| Formula | Space group | Theory | Result |
|---|---|---|---|
| WRe3 | P-6m2 | r2SCAN, with independent particles | extinction coefficient k of the film at 193 nm 3.14; thin-film refractive index (n) at λ = 193 nm 1.54; absorber thickness for OD = 3 at λ = 193 nm 34 nm |
| V3TiO8 | P1 | r2SCAN+U | theoretical direct band gap 0.87 eV |